WCdInF₆ (space group #149) | PET-OMat-S (machine-learned potential) (remark: doubtful: it relaxed to a cell whose proportions differ from the given one's by over 8%) | elastic stiffness coefficient c11 -10.55 GPa | elastic stiffness coefficient c12 41.42 GPa | elastic stiffness coefficient c13 4.82 GPa | elastic stiffness coefficient c33 11.78 GPa | elastic stiffness coefficient c44 -2.92 GPa
Ti2N (space group R-3m) | BLYP (remark: doubtful: the cell is unstable against strain in DFT) | elastic stiffness coefficient c11 289.0 GPa | elastic stiffness coefficient c12 97.97 GPa | elastic stiffness coefficient c13 82.39 GPa | elastic stiffness coefficient c33 276.2 GPa | elastic stiffness coefficient c44 -5.59 GPa
RuCuZnSn (space group #216) | PBEsol (remark: doubtful: differences from other cells or methods may come from unequal k-meshes, smearings or other settings) | elastic stiffness coefficient c11 157.9 GPa | elastic stiffness coefficient c12 160.7 GPa | elastic stiffness coefficient c44 66.67 GPa
ZnZrNi2 (space group P4/mmm) | SevenNet-l3i5 (machine-learned potential) | elastic stiffness coefficient c11 133.9 GPa | elastic stiffness coefficient c12 153.0 GPa | elastic stiffness coefficient c13 138.8 GPa | elastic stiffness coefficient c33 214.9 GPa | elastic stiffness coefficient c44 54.04 GPa
In₂Au₂Pd (space group #164) | PBEsol (remark: doubtful: the cell is unstable against strain in DFT) | elastic stiffness coefficient c11 117.2 GPa | elastic stiffness coefficient c12 129.3 GPa | elastic stiffness coefficient c13 73.86 GPa | elastic stiffness coefficient c33 166.2 GPa | elastic stiffness coefficient c44 21.97 GPa
Pt₂PdZn₄ (space group #139) | PET-OMAD-S (machine-learned potential) (remark: doubtful: the cell is unstable against strain in DFT) | elastic stiffness coefficient c11 135.8 GPa | elastic stiffness coefficient c12 165.1 GPa | elastic stiffness coefficient c13 127.0 GPa | elastic stiffness coefficient c33 214.7 GPa | elastic stiffness coefficient c44 75.53 GPa
ScAlNAs (space group R3m) | PET-OMat-S (machine-learned potential) | elastic stiffness coefficient c11 60.04 GPa | elastic stiffness coefficient c12 108.6 GPa | elastic stiffness coefficient c13 64.29 GPa | elastic stiffness coefficient c33 199.2 GPa | elastic stiffness coefficient c44 -177.1 GPa
Ba₂AuInO₄ (space group #123) | MACE-MPA-0 (machine-learned potential) | elastic stiffness coefficient c11 139.1 GPa | elastic stiffness coefficient c12 45.11 GPa | elastic stiffness coefficient c13 42.22 GPa | elastic stiffness coefficient c33 152.2 GPa | elastic stiffness coefficient c44 -5.37 GPa
Sc₄In₂C (space group #139) | PBEsol (remark: doubtful: the cell is unstable against strain in DFT) | elastic stiffness coefficient c11 155.0 GPa | elastic stiffness coefficient c12 25.63 GPa | elastic stiffness coefficient c13 46.52 GPa | elastic stiffness coefficient c33 115.4 GPa | elastic stiffness coefficient c44 -30.76 GPa
BiSbO₄ (space group #88) | SG4 (remark: doubtful: the cell is unstable against strain in DFT) | elastic stiffness coefficient c11 177.8 GPa | elastic stiffness coefficient c12 165.9 GPa | elastic stiffness coefficient c13 76.22 GPa | elastic stiffness coefficient c33 161.7 GPa | elastic stiffness coefficient c44 18.27 GPa
CaCuGeH (space group #129) | MACE-MPA-0 (machine-learned potential) | elastic stiffness coefficient c11 95.92 GPa | elastic stiffness coefficient c12 17.88 GPa | elastic stiffness coefficient c13 35.87 GPa | elastic stiffness coefficient c33 61.35 GPa | elastic stiffness coefficient c44 -10.21 GPa
Y₃Sc₂In₂N₇ (space group #139) | PBEsol (remark: doubtful: the cell is unstable against strain in DFT) | elastic stiffness coefficient c11 342.4 GPa | elastic stiffness coefficient c12 80.53 GPa | elastic stiffness coefficient c13 105.6 GPa | elastic stiffness coefficient c33 333.4 GPa | elastic stiffness coefficient c44 -31.14 GPa